DFT results

BaCuSi [P213] / r2SCAN meta-GGA / ε2^inter(3 eV): 9.9 / ε2^inter(5 eV): 5.9
Gd7RuI12 [R-3] / r2SCAN+rVV10 / net magnetization: 0.0 μB/atom
MgFeTi4O10 [Amm2] / HSE06 hybrid DFT / calculated Eg (direct): 1.98 eV
KCa4(BO3)3 [Ama2] / r2SCAN meta-GGA / hole effective mass along a: 2.9 m₀ / hole eff. mass (c direction): 4.9 m₀ / hole mass along the b-axis: 22 m₀